Crystal & Symmetry & Functional & Result \\
\hline
Mg2Ru3O8 & C2/m & HSE06 hybrid DFT & theoretical smallest direct gap 1.11 eV \\
scandium tungsten oxide (Sc2WO6) & P42/mnm & HSE06 hybrid DFT & theoretical smallest direct gap 3.95 eV; theoretical band gap in the presence of spin-orbit coupling 3.86 eV \\